Computed values

r²SCAN gives Rh2SnS3 (P-3m1) a real part ε1 of the complex permittivity for 633 nm light of 6.9 and an ε2 at 633 nm of 17.
r²SCAN predicts that ZrHfB3 (Cmcm) has a real part ε1 of the complex permittivity for 633 nm light of 5.8 and an ε2 at 633 nm of 18.
r²SCAN predicts that Al5Ni2Ca (Immm) has a real part ε1 of the complex permittivity for 633 nm light of 1.1 and an ε2 at 633 nm of 19.
r²SCAN+rVV10 gives K2AgCl3F (Immm) a real part ε1 of the complex permittivity for 633 nm light of 1.0 and an ε2 at 633 nm of 1.7.
r²SCAN gives Sc5Ni9Si7 (P-6) a real part ε1 of the complex permittivity for 633 nm light of 1.7 and an ε2 at 633 nm of 20.
r²SCAN predicts that Ga5CuMo2 (P-4m2) has a real part ε1 of the complex permittivity for 633 nm light of 21 and an ε2 at 633 nm of 17.
r²SCAN predicts that Co2La2Br (P-6m2) has a real part ε1 of the complex permittivity for 633 nm light of 10 and an ε2 at 633 nm of 16.
r²SCAN gives Cu2LiP2 (I4/mmm) a real part ε1 of the complex permittivity for 633 nm light of 6.3 and an ε2 at 633 nm of 4.7.
r²SCAN gives Ca8Cu3In4N5 (Immm) a real part ε1 of the complex permittivity for 633 nm light of 7.6 and an ε2 at 633 nm of 15.
r²SCAN predicts that GaPd9Ta2 (P4/mmm) has a real part ε1 of the complex permittivity for 633 nm light of 11 and an ε2 at 633 nm of 39.
r²SCAN predicts that Sc6GeSe5 (C2/m) has a real part ε1 of the complex permittivity for 633 nm light of 3.6 and an ε2 at 633 nm of 3.8.
r²SCAN gives Al5Ag3Ba (Cmcm) a real part ε1 of the complex permittivity for 633 nm light of -1.8 and an ε2 at 633 nm of 25.
r²SCAN gives PdEu2Si3 (P6/mmm) a real part ε1 of the complex permittivity for 633 nm light of 5.0 and an ε2 at 633 nm of 13.
r²SCAN gives Mg3Cu4Ge4 (Immm) a real part ε1 of the complex permittivity for 633 nm light of 0.18 and an ε2 at 633 nm of 19.
r²SCAN predicts that La4ZnAl2 (R-3m) has a real part ε1 of the complex permittivity for 633 nm light of -3.0 and an ε2 at 633 nm of 19.
r²SCAN gives GaIn2AuBa (I4mm) a real part ε1 of the complex permittivity for 633 nm light of -6.4 and an ε2 at 633 nm of 19.
r²SCAN+rVV10 gives Sc2BaP2 (I4/mmm) a real part ε1 of the complex permittivity for 633 nm light of 7.0 and an ε2 at 633 nm of 4.7.
r²SCAN gives RuMo2Si (Immm) a real part ε1 of the complex permittivity for 633 nm light of 11 and an ε2 at 633 nm of 31.
r²SCAN predicts that Al4CoSc (Pmma) has a real part ε1 of the complex permittivity for 633 nm light of -2.3 and an ε2 at 633 nm of 25.
r²SCAN predicts that Al4Ni3Mn (P4/mmm) has a real part ε1 of the complex permittivity for 633 nm light of -1.6 and an ε2 at 633 nm of 9.7.
r²SCAN predicts that SnAg3Y2S6 (C2/m) has a real part ε1 of the complex permittivity for 633 nm light of 7.1 and an ε2 at 633 nm of 4.0.
r²SCAN gives Ti2PtIn (P4/mmm) a real part ε1 of the complex permittivity for 633 nm light of -0.01 and an ε2 at 633 nm of 16.
r²SCAN gives RuNb3 (Cmcm) a real part ε1 of the complex permittivity for 633 nm light of -11 and an ε2 at 633 nm of 38.
r²SCAN predicts that Pt2YSr (P4/mmm) has a real part ε1 of the complex permittivity for 633 nm light of -2.5 and an ε2 at 633 nm of 15.